First-principles data

crystal	space group	theory	modulus of elasticity in shear [GPa]	E-modulus [GPa]
Ba2HoSbO6	Fm-3m	r2SCAN+rVV10	93	232
TaVC	P2/m, No. 10	r2SCAN	137	347